DFT results

zirconium niobium carbide (ZrNb₃C₄) (#166); PBE+rVV10L; DOS within ~0.2 eV of E_F 0.325 states/eV per atom
Ga₂Sb₂Se₃Te₃ (#12); AM05; DOS within ~0.2 eV of E_F 0.265 states/eV per atom
RuCuAg intermetallic (#107), biaxial ε_∥ = +0.5%, (110) plane; WC; DOS within ~0.2 eV of E_F 0.885 states/eV per atom; average electron speed at the Fermi level 3.959 10⁵ m/s
hcp Ag (#194); LDA; DOS within ~0.2 eV of E_F 0.283 states/eV per atom; average electron speed at the Fermi level 13.04 10⁵ m/s